First-principles data

## TiAg2Al (Fm-3m)
PET-OMat-S (machine-learned potential) results
G_Hill: 26.80 GPa
VRH Young's modulus: 74.64 GPa
c11: 122.0 GPa
c12: 112.9 GPa
c44: 68.99 GPa
Poisson's ratio νH in the Hill approximation: 0.393